Computed values

According to SOGGA, neutral hydrogen in an interstitial position in Co5Ti3 (space group Pbam) (32-atom supercell, Ti-rich conditions) (remark: doubtful: it includes the strain energy of another functional's geometry) has a ΔE_f of -0.35 eV.
According to r²SCAN+D3(BJ), a neutral vacancy on the selenium sublattice (site 6 of 9) in Pt5Se9Te (space group P3m1) (60-atom host supercell, chemical potentials taken from the elemental phases) has a ΔE_f of 2.10 eV.
According to MACE-MPA-0 (machine-learned potential), a neutral vacancy on the palladium sublattice (site 1 of 2) in Pd5PtLa8 (space group I-4) (28-atom host supercell, chemical potentials taken from the elemental phases) has a ΔE_f of 1.89 eV.
At the MS-B86bl level, a neutral vacancy on the tantalum sublattice in NbTa2O6 (space group P42/mnm) (36-atom host supercell, chemical potentials taken from the elemental phases) (remark: doubtful: it includes the strain energy of another functional's geometry) shows a ΔE_f of 0.94 eV.